We ran r²SCAN+rVV10 on the reaction Al-N + H2S → Al-SH + H-N of one molecule with one Al-N bond in amorphous AlN (at one 1.9 Å bond picked as typical, with the attacked Al bonded to 4 N, and the leaving N to 4 Al at angles of 112°, 116° and 121° to the bond) (remark: this method missed its lab check on reaction energies; a learned potential made the glass; other bonds change too; the search is unsure in glasses with a metal; the molecule falls apart with no barrier; the attacked bond doesn't fully break) and found that its energy of the product minus that of the free molecule plus the empty glass is 3.63 eV.